Computed values

Compound	Symmetry	Method	Surface energy σ [J/m2]
TcMo(0001) slab	P-3m1	r2SCAN+rVV10	3.3
Cu3Pd(001) slab	I4/mmm	r2SCAN meta-GGA	1.7